O-vacancy defect near the interface of an amorphous SiO2 film on amorphous InGaZnO4 (model #2), 3.4 Å deep in a-InGaZnO4, measured from interface 2 by HISS (remark: one site in one model; a metastable level in HSE06; the glass itself may hold the carrier; the same calculation in HSE06 missed its lab check) -> transition level above valence band of amorphous InGaZnO4 (+1/0) 2.68 eV